According to r2SCAN+D3(BJ), Y6Bi5Te (C2/m) has a volume of 30.7 Å³ per atom.
According to DFT (PBEsol), Cs3In2KO8Sc2 (C2/m) has a volume of 15.8 Å³ per atom.